Q: What does RPBE on r²SCAN+rVV10 geometries give for Re single atom on defective free-standing 1H-MoS2 monolayer with one missing Mo atom (remark: the same calculation in r2SCAN+rVV10 missed its lab check)?
A: The energy change from an adatom on the pristine sheet to the most stable site is -11.06 eV.